Compound	Space group	Case	Functional	Remark	Result
3C-SiC	F-43m	N on C's site next to interstitial H, in its lowest form at each charge	r2SCAN meta-GGA	the pair may not be bound; not checked against measurements	relaxation volume for q = +2, E_F at the VBM -0.2 Å^3; defect relaxation volume in charge state +2 at E_F = E_CBM -1.1 Å^3; lowest (most negative or least positive) strain derivative of the formation energy among defect orientations, (001) biaxial tension, charge state +2, Fermi level at the valence band maximum -22 meV/%; maximum dE_f/dε over defect orientations for biaxial tensile strain in the (001) plane, q = +2, E_F at the VBM 16 meV/%; strain derivative of the defect formation energy for uniaxial stress along [110] (tensile strain positive), charge state +2, E_F at the VBM, minimum over defect orientations -32 meV/%; upper limit over orientations of the formation energy vs. tensile strain slope, uniaxial stress along [110], charge +2, Fermi energy at the valence band edge 24 meV/%
monoclinic HfO2	P21/c	F–N defect pair (FO–NO), ground-state configuration in each charge state	DD-r²SCAN	not checked against measurements	Ω_rel at q = 0 2.3 Å^3; dE_f/dε for biaxial strain in the (001) plane, tension positive, q = 0 -34 meV/%; strain coefficient of the formation energy for uniaxial stress along [100], tension positive, charge state q = 0 -28 meV/%